Crystal	Space group	Theory	Heat of formation [eV/atom]	experiment
HgAg3K3Cl8	R-3m	r2SCAN+rVV10	-1.33	-
Y3Pd2Zn7	R-3m	r²SCAN	-0.49	-
SnAgSc2	Fm-3m	r²SCAN	-0.50	-
UCe3N6	R-3	r²SCAN	-1.61	-
Rh2Ni15La2	R-3m	r²SCAN	-0.14	-
FeCe2O2S2	C2/m	r²SCAN	-2.51	-
HfTi4N	C2/c	r²SCAN	-0.69	-
RbCsSiSeS2	C2/m	r2SCAN+rVV10	-1.29	-
LaScPt2Cu	I-4m2	r²SCAN	-0.97	-
Cs2TlMoCl6	Fm-3m	r2SCAN+U+rVV10	-1.73	-
RuLaGeO	P4/nmm	r2SCAN+rVV10	-1.85	-
MnPd14Sb	P4/mmm	r²SCAN	-0.21	-
In4GaBi2	Cmmm	r2SCAN+rVV10	0.10	-
Cs3TaS4	Pnma	r2SCAN+rVV10	-1.55	-
Al2Ga2Ba3	Immm	r²SCAN	-0.38	-
Zn3PdLa3	Imm2	r²SCAN	-0.47	-
C8H36N4O16P4	P-1	r2SCAN+rVV10	-0.87	-
Ni2CoNb	Amm2	r²SCAN	-0.20	-
MnP2O8	C2/c	r2SCAN+U	-1.92	-
PbMgCdBr6	P-31c	r2SCAN+rVV10	-1.23	-
TiK2PoS2	Cmcm	r2SCAN+rVV10	-1.39	-
C12H16O2	P21/c	r2SCAN+rVV10	-0.20	-
CrMo14Nb	P4/mmm	r²SCAN	0.02	-
TiVFe	Cmcm	r²SCAN	-0.08	-
UNaK2Cl6	P2_1/c	r2SCAN+U	-2.23	-
PtPSe4	C2/m	r2SCAN+rVV10	-0.22	-
C15 Fe2Ti	-	r²SCAN	-0.22	Fe2Ti (P63/mmc): formation enthalpy = -87.446 kJ/mol, or -0.30211 eV/atom (298 K)
InPtMg2La	I4mm	r²SCAN	-0.68	-
PuCeK2O4	P2/m	r2SCAN+U	-2.89	-
C11H14N2O4	P2_1	r2SCAN+rVV10	-0.24	-
Sn4Zn3AuSr2	P-4m2	r²SCAN	-0.43	-
C12H7N3OS	Cc	r2SCAN+rVV10	0.04	-